Simulation summary

Formula & Space group & Functional & Modulus of rigidity (G) [GPa] & Modulus of elasticity [GPa] \\
\hline
orthorhombic Ga₂NiSc & Cmcm & r²SCAN & 69 & 174 \\